When HfAl (P6̄m2, No. 187) (+2% [11̄00] uniaxial strain) is calculated with MS2, the density of states within about 0.2 eV of the Fermi level is 1.058 states/eV per atom and the mean Fermi velocity is 3.800 10⁵ m/s. We ran PBEsol on Cd₃ZnS₄ (Cmmm, No. 65) and found that its volume is 19 Å³/atom. When elemental selenium (P3₁21, No. 152) ((0001) biaxial strain, ε = +3%) is calculated with PBEsol+D3(BJ), the hole mass (harmonic mean over directions) is 0.187 m_e, the energy relative to the unstrained cell is 4.566 meV/atom and the mean in-plane stress, positive in tension is 1.263 GPa. In the lab, unstrained Se (trigonal, P3121) shows a hole mass of 1.4 m_e (density-of-states). We ran PET-OMat-S (machine-learned potential) on TaZr₃N₄ (R3̄m, No. 166) and found that its lowest optical phonon at the zone centre (negative if imaginary) is 96.56 cm⁻¹.